{"compound": "initially clean Rh(100) after adsorption of 7.0 O atoms per nm²", "system": "simulation cell with a 1.15 nm² cross-section parallel to the surface", "method": "r²SCAN+rVV10", "remark": "from a provisional projection; its electronic state is in doubt", "mean ICOHP of the intact back bonds to Rh before the modification (surface Rh bonded to 1 O of the added atoms) [eV]": -1.33, "mean ICOHP of the intact back bonds to Rh after the modification (surface Rh bonded to 1 O of the added atoms) [eV]": -1.14}